- ordered Mg0.5Zn0.5O (space group P-6m2, no. 187), -3% (0001) biaxial strain: GGA-PBEsol lattice constant a 3.367 Å, lattice constant c 4.410 Å, density 4.666 g/cm³, mean distance to the nearest neighbour 1.944 Å, shortest distance from Mg to its first shell of neighbours 1.944 Å, longest distance from Mg to its first shell of neighbours 2.205 Å